First-principles data

palladium volume diffusion in crystalline fcc copper
functional: RPBE
remark: the same calculation in r2SCAN missed its lab check
migration energy of the Pd–vacancy pair on Cu sites: 0.84 eV